Relaxed structures from a DFT study of interstitial H near the interface of SiO2 on relaxed Si0.5Ge0.5(001)

They can include metastable forms and reference structures, such as a clean host or a free molecule. Learned potentials proposed many of the starting structures, and made any amorphous part.

A periodic cell (Ge47H5O72Si89, charge -1), relaxed in r2SCAN:
213
Lattice="11.1006 0 0 0 11.1006 0 0.0499 0.6202 30.3851" pbc="T T T"
O 10.421 5.535 0.096
O 10.955 0.4 0.311
O 5.348 9.196 0.417
O 3.519 10.985 0.428
Ge 6.634 1.175 0.53
Ge 1.667 7.328 0.468
Si 4.683 4.775 0.705
Si 6.6 6.305 0.722
Si 0.957 1.504 0.829
Si 9.929 10.309 0.799
Si 9.508 4.456 0.9
Si 5.842 8.306 1.708
Si 2.706 0.336 1.821
Ge 5.623 2.942 1.929
Si 2.838 5.748 1.866
Ge 0.098 8.587 1.911
Si 8.23 0.18 2.044
Ge 10.953 3.057 2.125
Si 8.183 5.666 2.309
Ge 4.222 7.189 3.22
Ge 4.119 1.6 3.291
Si 1.447 4.401 3.305
Ge 9.723 7.195 3.337
Si 6.974 9.753 3.289
Si 1.528 9.908 3.29
Ge 9.582 1.584 3.467
Si 6.933 4.184 3.548
Ge 5.53 11.193 4.637
Ge 0.033 0.137 4.689
Si 2.778 3.008 4.701
Ge 0.026 5.739 4.711
Ge 5.501 5.691 4.73
Si 2.85 8.544 4.689
Si 8.364 8.541 4.755
Si 8.315 2.936 4.929
Ge 1.423 1.581 6.085
Si 4.104 4.35 6.134
Si 9.729 4.367 6.148
Ge 1.452 7.145 6.089
Ge 6.983 7.097 6.091
Si 4.155 9.894 6.103
Si 9.72 9.9 6.124
Ge 6.92 1.474 6.154
Si 2.785 0.157 7.474
Ge 0.033 2.988 7.508
Ge 5.535 2.968 7.502
Si 2.759 5.713 7.507
Si 8.337 5.71 7.502
Ge 0.029 8.541 7.507
Ge 5.576 8.539 7.477
Si 8.341 11.224 7.519
Ge 4.123 1.559 8.896
Ge 9.703 1.564 8.88
Si 1.422 4.349 8.903
Si 6.977 4.341 8.874
Ge 4.145 7.128 8.866
Ge 9.688 7.119 8.89
Si 1.441 9.908 8.89
Si 6.976 9.879 8.893
Si 8.351 2.989 10.248
Si 2.786 2.991 10.276
Ge 5.553 5.71 10.255
Ge 11.089 5.686 10.278
Si 2.792 8.53 10.27
Si 8.313 8.524 10.273
Ge 0.033 11.265 10.285
Ge 5.572 11.257 10.274
Ge 6.991 1.613 11.648
Si 4.141 4.356 11.647
Ge 1.419 7.095 11.649
Si 9.685 9.888 11.617
Ge 1.443 1.606 11.695
Si 9.688 4.321 11.673
Ge 6.949 7.12 11.678
Si 4.162 9.888 11.653
Ge 5.602 3.074 13.036
Si 8.308 5.674 13.026
Ge 11.049 8.489 12.992
Si 2.84 11.275 13.029
Si 8.368 11.284 12.987
Ge 0.022 3.018 13.108
Si 2.759 5.664 13.053
Ge 5.516 8.521 13.09
Si 1.384 9.888 14.267
Si 7.052 9.898 14.339
Ge 4.238 1.63 14.405
Ge 9.662 7.029 14.427
Ge 9.701 1.57 14.451
Si 6.94 4.446 14.511
Ge 4.079 7.044 14.47
Si 1.441 4.349 14.556
Si 2.617 8.502 15.709
Ge 5.725 11.278 15.749
Si 8.324 3.023 15.771
Si 8.274 8.469 15.754
Ge 0.077 11.217 15.768
Si 2.813 2.889 15.887
Ge 11.123 5.753 15.947
Ge 5.61 5.891 15.992
Ge 3.83 10.196 16.815
Si 2.04 0.825 16.939
Si 6.192 8.147 16.9
Si 10.124 9.401 16.907
Si 7.138 1.573 17.139
Si 0.788 7.768 17.07
Si 4.255 4.285 17.206
Ge 9.834 4.114 17.301
H 10.865 3.047 17.705
O 8.367 0.939 18.072
O 3.299 5.089 18.336
H 4.009 9.89 18.303
Si 5.505 2.647 18.402
O 7.495 5.808 18.386
O 9.778 9.836 18.474
O 1.853 0.737 18.61
O 6.55 8.241 18.575
H 7.095 6.637 18.709
O 0.98 7.649 18.729
O 4.359 1.547 18.843
Si 8.816 5.268 19.147
Si 8.926 11.008 19.18
Si 2.904 1.538 19.542
O 0.913 5.176 19.535
O 2.265 3.004 19.623
Si 2.406 4.585 19.587
O 9.801 6.495 19.612
O 6.185 3.107 19.811
Si 0.301 6.649 19.802
Si 6.636 9.094 19.934
O 7.614 10.366 19.887
O 9.882 0.65 20.285
O 5.178 9.624 20.445
O 8.25 4.579 20.534
Si 6.727 4.144 20.902
O 3.111 0.99 21.04
O 3.056 5.002 21.002
O 5.668 5.377 20.961
O 7.179 8.045 21.063
O 3.983 7.408 21.159
O 0.651 7.111 21.314
Si 4.266 5.874 21.578
Si 4.359 8.9 21.646
Si 10.382 11.357 21.776
O 9.818 9.857 22.002
O 3.031 9.7 22.069
O 0.878 11.315 22.074
Si 2.486 11.223 22.234
O 6.757 3.392 22.323
Si 6.854 7.99 22.642
O 9.722 1.254 22.856
Si 0.535 6.87 22.899
O 5.421 8.734 22.89
O 6.822 6.46 23.14
O 4.209 5.723 23.194
O 11.002 5.435 23.289
Si 9.552 9.098 23.393
O 8.008 8.691 23.497
O 1.97 7.016 23.622
O 10.62 7.926 23.553
O 3.021 0.642 23.674
Si 6.49 3.008 23.855
O 5.073 2.266 24.018
O 9.64 3.484 24.129
Si 9.204 1.957 24.208
O 7.594 1.92 24.317
Si 3.207 6.277 24.34
Si 10.066 4.965 24.518
Si 7.152 5.889 24.619
O 9.754 10.07 24.625
O 6.575 4.377 24.741
Si 3.953 1.386 24.768
O 8.757 5.88 24.756
O 2.73 5.02 25.225
O 3.947 7.349 25.296
O 9.809 1.317 25.572
O 3.019 2.428 25.572
O 6.514 6.914 25.71
O 10.878 4.98 25.909
Si 10.209 10.888 25.892
O 4.627 11.474 25.855
O 0.708 10.745 26.081
Si 3.122 3.87 26.276
Si 5.151 7.529 26.363
O 5.226 9.089 26.8
O 4.577 4.13 26.932
Si 4.485 10.496 27.15
O 9.49 10.275 27.211
O 2.904 10.254 27.408
O 2.125 3.892 27.523
Si 10.595 5.004 27.492
Si 1.458 10.929 27.504
O 4.874 6.646 27.693
O 1.433 1.395 27.838
O 9.086 5.514 27.808
O 10.802 3.507 28.121
Si 5.116 5.095 28.111
O 6.675 4.693 28.249
O 0.538 6.062 28.153
Si 1.192 2.892 28.357
O 5.039 11.145 28.544
Si 10.134 9.709 28.584
O 0.6 10.157 28.636
O 10.165 8.109 28.736
Si 7.95 5.379 28.951
Si 0.138 7.051 29.377
O 4.384 4.9 29.541
O 7.426 6.785 29.614
H 7.392 2.3 29.665
O 9.303 10.349 29.805
O 1.594 2.927 29.912
O 8.555 4.432 30.138
Si 5.045 11.276 30.187
H 2.751 8.94 30.323

A periodic cell (Ge47H5O72Si89, net moment 1 μB), relaxed in r2SCAN:
213
Lattice="11.1006 0 0 0 11.1006 0 0.0499 0.6202 30.3851" pbc="T T T"
O 10.442 5.531 0.117
O 10.964 0.368 0.316
O 5.367 9.177 0.417
O 3.532 10.958 0.441
Ge 6.646 1.152 0.529
Ge 1.69 7.32 0.49
Si 4.7 4.777 0.7
Si 6.619 6.294 0.739
Si 0.97 1.477 0.801
Si 9.936 10.281 0.802
Si 9.526 4.441 0.902
Si 5.854 8.292 1.715
Si 2.712 0.318 1.822
Ge 5.627 2.923 1.914
Si 2.855 5.731 1.879
Ge 0.105 8.565 1.923
Si 8.238 0.154 2.049
Ge 10.975 3.031 2.11
Si 8.198 5.639 2.32
Ge 4.237 7.17 3.232
Ge 4.129 1.579 3.29
Si 1.459 4.373 3.309
Ge 9.734 7.168 3.347
Si 6.984 9.73 3.301
Si 1.534 9.889 3.298
Ge 9.6 1.561 3.461
Si 6.937 4.154 3.544
Ge 5.534 11.166 4.642
Ge 0.039 0.111 4.697
Si 2.787 2.978 4.708
Ge 0.035 5.707 4.717
Ge 5.512 5.659 4.736
Si 2.857 8.519 4.695
Si 8.372 8.509 4.766
Si 8.323 2.906 4.924
Ge 1.434 1.547 6.094
Si 4.114 4.316 6.142
Ge 1.463 7.113 6.094
Ge 6.997 7.055 6.101
Si 4.162 9.863 6.112
Si 9.73 9.868 6.132
Ge 6.932 1.442 6.155
Si 9.734 4.334 6.152
Ge 5.544 2.93 7.508
Ge 0.037 2.953 7.509
Si 2.765 5.676 7.513
Si 8.347 5.667 7.52
Ge 0.04 8.505 7.515
Ge 5.583 8.495 7.477
Si 2.791 11.22 7.49
Si 8.346 11.188 7.524
Ge 4.135 1.52 8.907
Ge 9.709 1.528 8.885
Si 1.424 4.31 8.906
Si 6.984 4.29 8.892
Ge 4.155 7.085 8.871
Ge 9.703 7.082 8.904
Si 6.982 9.834 8.89
Si 1.447 9.866 8.909
Si 8.354 2.93 10.271
Si 2.784 2.952 10.278
Ge 11.101 5.644 10.295
Ge 5.555 5.66 10.265
Si 2.806 8.482 10.284
Si 8.319 8.487 10.277
Ge 0.029 11.226 10.296
Ge 5.578 11.197 10.277
Si 9.682 9.851 11.632
Ge 7.002 1.524 11.664
Ge 1.448 1.561 11.7
Si 4.136 4.305 11.656
Si 9.688 4.279 11.684
Ge 1.447 7.043 11.669
Ge 6.957 7.077 11.675
Si 4.17 9.84 11.671
Ge 5.586 2.985 13.009
Si 8.302 5.633 13.033
Ge 11.07 8.459 12.975
Si 2.837 11.225 13.037
Ge 0.025 2.975 13.111
Si 2.785 5.615 13.095
Ge 5.536 8.469 13.102
Si 8.362 11.206 13.051
Si 1.384 9.844 14.28
Ge 4.253 1.548 14.423
Ge 9.7 6.992 14.397
Si 7.029 9.811 14.426
Ge 9.709 1.534 14.467
Si 6.899 4.371 14.458
Ge 4.106 7.03 14.507
Si 1.446 4.287 14.567
Si 8.265 2.973 15.742
Si 2.629 8.478 15.732
Si 8.385 8.422 15.783
Ge 0.075 11.181 15.793
Ge 5.703 11.202 15.823
Si 2.815 2.832 15.896
Ge 0.051 5.747 15.939
Ge 5.589 5.77 15.985
Ge 3.736 10.214 16.879
Si 2.001 0.82 16.991
Si 10.158 9.392 16.987
Si 0.818 7.751 17.093
Si 7.121 1.536 17.161
Si 4.218 4.227 17.222
Ge 9.671 4.237 17.214
Si 6.731 7.581 17.212
H 10.562 3.223 17.952
O 8.362 0.935 18.095
O 3.271 5.065 18.335
H 3.915 9.828 18.343
Si 5.473 2.604 18.405
O 6.457 8.742 18.4
O 9.729 9.826 18.535
O 7.405 6.468 18.589
O 1.813 0.749 18.659
O 1.049 7.628 18.743
O 4.331 1.498 18.829
Si 8.741 5.478 19.042
Si 8.938 11.052 19.238
H 7.077 6.853 19.438
O 0.861 5.15 19.509
Si 2.899 1.528 19.576
Si 2.367 4.585 19.59
O 9.815 6.573 19.578
O 2.284 3.003 19.669
O 6.122 3.093 19.82
Si 0.323 6.649 19.802
Si 6.56 9.307 19.897
O 7.637 10.489 20.047
O 9.935 0.717 20.282
O 8.084 4.748 20.341
O 5.114 9.777 20.466
Si 6.643 4.189 20.858
O 5.567 5.404 20.886
O 7.024 8.037 20.86
O 2.964 5.08 21.002
O 3.163 0.996 21.065
O 3.949 7.477 21.068
O 0.65 7.104 21.31
Si 4.192 5.948 21.542
Si 4.315 8.952 21.623
Si 10.426 11.43 21.783
O 9.944 9.901 21.975
O 2.987 9.718 22.096
O 0.912 11.451 22.102
O 6.804 3.482 22.284
Si 2.506 11.264 22.271
Si 6.831 7.98 22.491
O 5.414 8.716 22.819
O 9.703 1.283 22.859
Si 0.526 6.878 22.9
O 6.869 6.46 23.01
O 4.201 5.822 23.155
O 8.014 8.728 23.238
O 11.001 5.438 23.273
Si 9.559 9.122 23.325
O 10.6 7.934 23.532
O 1.953 7.049 23.621
O 3.066 0.649 23.703
Si 6.492 3.069 23.812
O 5.08 2.316 23.944
Si 9.199 1.973 24.224
O 9.686 3.486 24.188
O 7.588 1.986 24.289
Si 3.201 6.323 24.335
Si 10.075 4.99 24.521
Si 7.153 5.939 24.53
O 9.625 10.038 24.614
O 6.544 4.443 24.685
O 8.752 5.899 24.7
Si 4.004 1.433 24.764
O 2.749 5.047 25.2
O 3.931 7.395 25.292
O 9.759 1.279 25.574
O 3.06 2.47 25.552
O 6.512 7.005 25.571
O 10.889 5.074 25.904
Si 10.151 10.841 25.871
O 4.708 11.551 25.855
O 0.657 10.69 26.013
Si 3.141 3.906 26.266
Si 5.175 7.582 26.312
O 5.243 9.139 26.751
O 4.591 4.181 26.919
Si 4.5 10.539 27.119
O 9.469 10.229 27.206
O 2.907 10.31 27.298
Si 1.437 10.931 27.417
O 2.133 3.897 27.503
Si 10.611 5.039 27.49
O 4.966 6.688 27.644
O 1.376 1.404 27.718
O 9.104 5.55 27.811
O 10.801 3.526 28.077
Si 5.154 5.138 28.091
O 6.702 4.699 28.239
O 0.571 6.061 28.176
Si 1.181 2.883 28.303
O 5.021 11.136 28.547
Si 10.152 9.696 28.575
O 0.615 10.162 28.58
O 10.197 8.101 28.754
Si 7.972 5.386 28.954
Si 0.165 7.047 29.401
O 4.406 4.968 29.516
O 7.439 6.782 29.63
H 7.41 2.283 29.671
O 9.323 10.335 29.799
O 1.591 2.863 29.857
O 8.58 4.427 30.129
Si 5.053 11.255 30.189
H 2.77 8.938 30.352

A periodic cell (Ge47H5O72Si89, net moment 1 μB), relaxed in r2SCAN:
213
Lattice="11.1006 0 0 0 11.1006 0 0.0499 0.6202 30.3851" pbc="T T T"
O 10.427 5.548 0.125
O 10.958 0.364 0.33
O 5.372 9.18 0.415
Ge 6.641 1.155 0.534
Ge 1.682 7.321 0.491
O 3.532 10.954 0.455
Si 4.698 4.779 0.706
Si 6.62 6.296 0.742
Si 0.969 1.473 0.804
Si 9.933 10.277 0.818
Si 9.524 4.448 0.909
Si 5.854 8.297 1.716
Si 2.711 0.319 1.832
Ge 5.626 2.927 1.924
Si 2.853 5.736 1.883
Ge 0.106 8.565 1.937
Si 8.234 0.159 2.056
Ge 10.979 3.036 2.11
Si 8.195 5.643 2.33
Ge 4.236 7.177 3.236
Ge 4.127 1.583 3.299
Si 1.459 4.377 3.314
Si 6.981 9.735 3.308
Si 1.534 9.893 3.31
Ge 9.732 7.17 3.358
Ge 9.6 1.569 3.464
Si 6.936 4.161 3.557
Ge 0.038 0.119 4.704
Si 2.787 2.985 4.716
Ge 0.035 5.71 4.726
Ge 5.51 5.67 4.745
Si 2.86 8.525 4.706
Ge 5.533 11.172 4.652
Si 8.37 8.516 4.774
Si 8.326 2.912 4.933
Ge 1.433 1.556 6.104
Si 4.114 4.324 6.15
Ge 1.463 7.117 6.101
Ge 6.993 7.069 6.115
Si 4.163 9.871 6.126
Si 9.728 9.876 6.14
Ge 6.932 1.449 6.163
Si 9.736 4.34 6.164
Ge 5.546 2.939 7.516
Ge 0.038 2.959 7.527
Si 2.765 5.683 7.522
Si 8.345 5.676 7.529
Ge 0.04 8.511 7.521
Ge 5.583 8.511 7.501
Si 2.791 11.23 7.5
Si 8.346 11.196 7.535
Ge 4.135 1.533 8.917
Ge 9.706 1.532 8.898
Si 1.429 4.319 8.921
Si 6.985 4.298 8.902
Ge 4.153 7.091 8.884
Ge 9.701 7.092 8.911
Si 1.446 9.873 8.915
Si 6.985 9.854 8.917
Si 8.354 2.94 10.284
Si 2.792 2.963 10.296
Ge 5.558 5.669 10.277
Ge 11.098 5.652 10.301
Si 2.804 8.492 10.29
Si 8.324 8.498 10.292
Ge 0.025 11.228 10.306
Ge 5.581 11.23 10.304
Ge 1.443 1.568 11.702
Ge 7.002 1.562 11.708
Si 4.152 4.317 11.679
Si 9.691 4.283 11.695
Ge 1.436 7.054 11.672
Ge 6.963 7.084 11.686
Si 4.171 9.852 11.67
Si 9.683 9.855 11.656
Si 8.309 5.642 13.046
Ge 11.071 8.458 13.002
Si 2.837 11.235 13.031
Ge 0.021 2.972 13.121
Ge 5.595 3.024 13.082
Si 2.771 5.622 13.089
Ge 5.543 8.488 13.1
Si 8.365 11.221 13.073
Si 1.391 9.858 14.281
Ge 4.238 1.556 14.434
Ge 9.704 6.982 14.419
Si 7.021 9.834 14.441
Ge 9.7 1.55 14.496
Si 6.937 4.419 14.538
Ge 4.075 7.064 14.477
Si 1.44 4.294 14.566
Si 2.632 8.498 15.737
Si 8.321 3.01 15.838
Si 8.388 8.442 15.783
Ge 0.071 11.177 15.79
Ge 5.71 11.245 15.839
Si 2.79 2.834 15.904
Ge 0.053 5.718 15.966
Ge 5.514 5.818 15.98
H 5.34 2.92 16.754
Ge 3.746 10.235 16.882
Si 1.992 0.815 16.987
Si 10.209 9.352 16.975
Si 0.853 7.715 17.098
Si 7.209 1.491 17.209
Si 4.149 4.271 17.233
Ge 9.828 4.144 17.34
Si 6.952 7.303 17.275
H 10.822 3.082 17.831
O 8.497 0.812 18.005
O 7.628 6.18 18.232
O 6.387 8.454 18.317
H 3.924 9.855 18.346
Si 5.563 2.553 18.388
O 3.201 5.092 18.352
O 9.855 9.741 18.547
O 1.821 0.739 18.652
O 4.299 1.582 18.748
O 1.068 7.616 18.749
Si 8.802 5.451 19.066
Si 8.978 10.934 19.198
Si 2.892 1.559 19.552
Si 2.333 4.584 19.632
O 0.839 5.173 19.596
O 9.818 6.61 19.604
O 2.212 3.002 19.653
O 6.091 3.168 19.786
Si 0.316 6.686 19.841
Si 6.574 9.089 19.797
O 7.621 10.317 19.841
O 9.887 0.641 20.286
O 5.135 9.625 20.346
O 8.105 4.752 20.362
Si 6.651 4.234 20.853
O 5.565 5.427 20.916
O 7.088 7.961 20.86
O 3.213 1.023 21.029
O 2.98 5.007 21.041
O 3.873 7.434 21.09
O 0.647 7.169 21.342
Si 4.181 5.921 21.57
Si 4.332 8.908 21.567
Si 10.445 11.397 21.774
O 3.043 9.74 22.038
O 9.957 9.879 22.014
O 0.946 11.429 22.015
Si 2.542 11.273 22.221
O 6.788 3.47 22.257
Si 6.854 7.944 22.467
O 5.431 8.688 22.763
O 9.773 1.277 22.856
Si 0.532 6.912 22.93
O 6.87 6.437 23.031
O 4.198 5.805 23.184
O 11.011 5.465 23.283
O 8.017 8.691 23.254
Si 9.549 9.114 23.365
O 1.966 7.07 23.641
O 10.618 7.954 23.606
O 3.063 0.662 23.669
Si 6.51 3.053 23.789
O 5.105 2.288 23.94
O 7.62 1.971 24.241
Si 9.232 1.975 24.204
O 9.705 3.492 24.163
Si 3.204 6.331 24.355
Si 10.085 4.993 24.522
Si 7.159 5.919 24.543
O 9.571 10.052 24.642
Si 4.003 1.428 24.744
O 6.568 4.413 24.684
O 8.759 5.892 24.721
O 2.736 5.064 25.227
O 3.941 7.4 25.308
O 3.072 2.48 25.53
O 9.78 1.298 25.571
O 6.516 6.974 25.599
O 4.68 11.535 25.846
O 10.893 5.055 25.912
Si 10.137 10.854 25.882
O 0.642 10.669 26.018
Si 3.143 3.906 26.266
Si 5.184 7.575 26.328
O 5.255 9.136 26.765
O 4.592 4.183 26.923
Si 4.491 10.528 27.117
O 9.459 10.264 27.23
O 2.899 10.282 27.301
Si 1.433 10.914 27.416
O 2.14 3.879 27.507
Si 10.612 5.024 27.495
O 1.384 1.389 27.708
O 4.964 6.69 27.666
O 9.106 5.535 27.821
O 10.805 3.511 28.085
Si 5.151 5.136 28.101
O 0.568 6.046 28.189
Si 1.185 2.866 28.3
O 6.698 4.695 28.255
O 5.004 11.14 28.545
Si 10.147 9.7 28.583
O 0.612 10.163 28.592
O 10.196 8.102 28.737
Si 7.972 5.381 28.961
Si 0.156 7.047 29.398
O 4.403 4.96 29.526
O 7.444 6.78 29.637
H 7.412 2.288 29.681
O 9.322 10.318 29.821
O 1.594 2.842 29.856
O 8.579 4.426 30.142
Si 5.048 11.256 30.186
H 2.763 8.941 30.359

A periodic cell (Ge47H5O72Si89, charge +1), relaxed in r2SCAN:
213
Lattice="11.1006 0 0 0 11.1006 0 0.0499 0.6202 30.3851" pbc="T T T"
O 10.442 5.532 0.095
O 10.969 0.366 0.325
O 5.373 9.178 0.41
Ge 6.643 1.151 0.519
Ge 1.685 7.323 0.477
O 3.532 10.954 0.452
Si 4.703 4.778 0.701
Si 6.624 6.298 0.737
Si 0.975 1.477 0.807
Si 9.942 10.282 0.815
Si 9.531 4.448 0.894
Si 5.859 8.298 1.71
Si 2.717 0.321 1.831
Ge 5.635 2.926 1.914
Si 2.856 5.739 1.873
Ge 0.115 8.568 1.929
Si 8.239 0.163 2.048
Ge 10.981 3.04 2.107
Si 8.207 5.647 2.318
Ge 4.239 7.18 3.228
Ge 4.136 1.587 3.293
Si 1.464 4.382 3.306
Ge 9.74 7.174 3.35
Si 6.988 9.739 3.3
Si 1.541 9.895 3.306
Ge 9.603 1.574 3.458
Si 6.946 4.164 3.545
Ge 5.542 11.176 4.644
Ge 0.045 0.125 4.696
Si 2.795 2.991 4.707
Ge 0.043 5.716 4.719
Ge 5.519 5.675 4.732
Si 2.869 8.53 4.7
Si 8.379 8.521 4.766
Si 8.334 2.92 4.927
Ge 1.443 1.561 6.095
Si 4.123 4.332 6.139
Ge 1.473 7.123 6.094
Ge 7.002 7.072 6.105
Si 4.173 9.877 6.12
Si 9.738 9.882 6.131
Ge 6.942 1.454 6.154
Si 9.745 4.346 6.158
Ge 5.555 2.947 7.503
Ge 0.052 2.967 7.518
Si 2.776 5.691 7.514
Si 8.355 5.683 7.522
Ge 0.051 8.52 7.511
Ge 5.597 8.518 7.492
Si 2.801 11.237 7.493
Si 8.358 11.203 7.526
Ge 4.146 1.544 8.908
Ge 9.722 1.538 8.889
Si 1.439 4.331 8.914
Si 6.993 4.301 8.892
Ge 4.165 7.101 8.874
Ge 9.712 7.103 8.901
Si 1.457 9.88 8.907
Si 6.999 9.862 8.908
Si 8.365 2.943 10.273
Si 2.805 2.975 10.287
Ge 5.571 5.678 10.264
Ge 11.107 5.666 10.293
Si 2.816 8.501 10.282
Si 8.341 8.512 10.286
Ge 0.041 11.236 10.301
Ge 5.595 11.241 10.29
Ge 1.456 1.585 11.696
Ge 7.027 1.556 11.702
Si 4.163 4.33 11.668
Si 9.695 4.295 11.678
Ge 1.446 7.066 11.668
Ge 6.978 7.092 11.669
Si 4.184 9.867 11.655
Si 9.703 9.866 11.657
Si 8.328 5.661 13.036
Ge 11.091 8.474 13.009
Si 2.853 11.249 13.021
Ge 5.621 3.036 13.054
Ge 11.121 2.989 13.105
Si 2.779 5.631 13.082
Ge 5.558 8.498 13.073
Si 8.391 11.221 13.088
Si 1.408 9.889 14.285
Ge 4.271 1.566 14.404
Ge 9.73 6.983 14.423
Si 7.05 9.801 14.432
Ge 9.727 1.568 14.509
Si 6.953 4.432 14.515
Ge 4.082 7.092 14.45
Si 1.43 4.305 14.55
Si 2.65 8.521 15.727
Si 2.78 2.82 15.847
Si 8.336 3.042 15.839
Si 8.399 8.407 15.804
Ge 0.112 11.212 15.819
Ge 5.725 11.218 15.793
Ge 5.508 5.827 15.941
Ge 0.078 5.74 15.991
Ge 3.792 10.23 16.879
Si 2.068 0.822 17.023
Si 10.201 9.39 16.965
Si 7.142 1.52 17.138
Si 4.123 4.253 17.138
Si 0.87 7.771 17.102
Si 6.955 7.246 17.301
Ge 9.844 4.163 17.377
H 10.821 3.092 17.879
O 8.358 0.932 18.096
Si 5.448 2.667 18.246
O 7.555 6.062 18.305
O 6.405 8.397 18.347
H 4.01 9.867 18.34
O 3.254 5.006 18.358
O 9.795 9.828 18.509
O 2.017 0.735 18.694
H 6.62 4.498 18.745
O 1.121 7.72 18.756
Si 8.871 5.514 19.123
O 4.455 1.826 19.207
Si 8.912 10.988 19.203
O 6.375 3.744 19.344
O 0.86 5.267 19.548
O 9.851 6.742 19.519
Si 2.313 4.587 19.617
Si 2.907 1.637 19.696
O 2.088 3.014 19.66
Si 0.35 6.782 19.823
Si 6.567 9.076 19.811
O 7.575 10.328 19.841
O 9.847 0.658 20.293
O 5.118 9.594 20.347
O 8.203 4.953 20.537
Si 6.719 4.444 20.909
O 5.525 5.505 20.927
O 7.111 7.97 20.881
O 2.978 4.973 21.031
O 3.776 7.441 21.064
O 3.098 1.111 21.189
O 0.617 7.201 21.349
Si 4.111 5.953 21.583
Si 4.293 8.892 21.561
Si 10.38 11.366 21.782
O 3.034 9.747 22.042
O 9.782 9.885 22.008
O 0.873 11.286 22.043
O 6.632 3.354 22.061
Si 2.462 11.239 22.301
Si 6.831 7.915 22.479
O 5.383 8.614 22.75
O 9.793 1.299 22.856
Si 0.465 6.927 22.936
O 6.883 6.377 22.97
O 4.151 5.848 23.19
O 10.914 5.488 23.265
O 7.94 8.656 23.342
Si 9.465 9.124 23.389
O 1.897 7.059 23.65
O 10.564 7.987 23.598
Si 6.428 2.975 23.657
O 2.955 0.591 23.768
O 5.033 2.205 23.833
O 7.566 1.924 24.082
O 9.612 3.504 24.144
Si 9.178 1.976 24.178
Si 3.139 6.338 24.372
O 6.512 4.346 24.522
Si 10.023 4.991 24.525
Si 7.099 5.864 24.505
O 9.525 10.088 24.64
Si 3.968 1.395 24.75
O 8.685 5.867 24.762
O 2.701 5.045 25.211
O 3.848 7.41 25.338
O 3.091 2.487 25.533
O 6.399 6.903 25.527
O 9.67 1.321 25.574
O 4.702 11.541 25.841
O 10.866 5.042 25.89
Si 10.083 10.888 25.889
O 0.592 10.738 26
Si 3.146 3.913 26.267
Si 5.128 7.566 26.318
O 5.237 9.129 26.73
O 4.602 4.222 26.891
Si 4.477 10.522 27.101
O 2.876 10.295 27.236
O 9.429 10.269 27.233
Si 1.415 10.936 27.389
O 2.161 3.888 27.519
Si 10.611 5.03 27.484
O 1.397 1.405 27.711
O 4.954 6.706 27.675
O 9.108 5.541 27.814
O 10.818 3.523 28.078
Si 5.153 5.149 28.097
O 6.702 4.71 28.233
O 0.57 6.066 28.151
Si 1.196 2.879 28.308
O 4.978 11.117 28.537
Si 10.139 9.705 28.577
O 0.603 10.17 28.56
O 10.192 8.107 28.731
Si 7.973 5.386 28.955
Si 0.161 7.051 29.378
O 4.409 4.954 29.52
O 7.444 6.785 29.63
H 7.415 2.286 29.667
O 9.326 10.323 29.821
O 1.6 2.855 29.863
O 8.575 4.428 30.134
Si 5.043 11.25 30.178
H 2.766 8.944 30.346
